monoclinic SnGe5Se2Te4 in Cm / DFT (LDA) / hole mass (harmonic mean over directions): 0.144 m_e
tetragonal PbSrTi2O6 in I-42m / DFT-PBE (remark: doubtful) / hole mass (harmonic mean over directions): 1.132 m_e
orthorhombic ordered Sr0.5Ca0.5ZrO3 in Cmmm, at the lattice parameters of BaCaZr2O6 / r²SCAN+rVV10 / hole mass (harmonic mean over directions): 1.291 m_e
monoclinic CdMnSe2 in Pm / LDA (VWN) (remark: doubtful) / hole mass (harmonic mean over directions): 0.662 m_e